Simulation summary

Within HSE06 hybrid DFT, MnBiS2 in C2/m (remark: doubtful) is found to have a volume of 22.6 Å³ per atom.
Within DFT-LDA, monoclinic OsTlOCl$_{4}$ in C2/m is found to have a volume of 20.2 Å³ per atom.
monoclinic KBr$_{2}$ in C2/m was studied in r2SCAN meta-GGA, where its volume equals 38.9 Å³ per atom.
Mn2VB4 in P1 was studied in SevenNet-0 (machine-learned potential), where its volume equals 8.1 Å³ per atom.
Ag2Ge4As5P in P1 was studied in GGA-PBEsol, where its volume equals 23.2 Å³ per atom.
Within HSE06 hybrid DFT, Ag4CuAuN2Te8 in P-4 is found to have a volume of 26.2 Å³ per atom.
Within HISS, Ti3In in P4/mmm is found to have a volume of 17.9 Å³ per atom.
Within GGA-PBEsol, orthorhombic Ca$_{6}$CuPd$_{2}$Au$_{3}$ in Cmmm is found to have a volume of 21.9 Å³ per atom.